First-principles data

Q: What does TASK give for extra O atom at an interstitial site near the amorphous HfO2/amorphous InGaZn4O7 interface (0.5 Å from interface 1 in a-InGaZn4O7, bonded to 2 O for q = +2 and to 2 Hf + 1 Zn for q = -2) (remark: one site in one model; a metastable level in HSE06; the glass itself may hold the carrier; the defect moves or rebonds away from this site; the same calculation in HSE06 missed its lab check)?
A: The Et − Ev (0/-1), a-InGaZn4O7 is 0.93 eV.